Calculated properties

1. adatom on Ni(111), added Ni atom (originally bonded to 3 Ni) carrying 4 PF3, surface area of 1.30 nm² per cell: r2SCAN+rVV10 (remark: a state may be metastable) Bader charge of the Ni atom -0.04 e, Q_Bader(ligands, total) -0.08 e, outward displacement of the Ni atom 2.74 Å, number of bonds anchoring the nickel atom to the surface that remain 0
2. ZrSiO₄ (I4₁/amd), Ni in an interstitial position (Niᵢ): r2SCAN Bader charge on Ni for defect charge state q = +3 1.38 e, Bader charge on Ni for defect charge state q = +2 1.21 e, Bader charge on Ni for defect charge state q = +1 0.74 e, Bader charge on Ni for defect charge state q = 0 0.25 e, Bader charge on Ni for defect charge state q = -2 -0.50 e